Crystal & System & Theory & Remark & F 1s binding energy (referenced to the vacuum level of the adsorbate-free surface, calibrated to one measured line) [eV] \\
\hline
HfO$_{2}$(001) (monoclinic, hydroxylated, bridging OH at 7.6 nm⁻²) & F atom (bonded to B, and to Hf of the surface) of intact adsorbed BF3, adsorbed at an areal density of 0.95/nm² & PBEsol ΔSCF on r2SCAN+rVV10 geometries & its lab check passed, but had no case like this & 691.29 \\